Ge2NBr, atomically thin sheet; DFT-PBEsol; lattice constant a 3.427 Å; lattice constant b 4.132 Å; mean distance to the nearest neighbour 2.160 Å; height between the outermost atoms 7.830 Å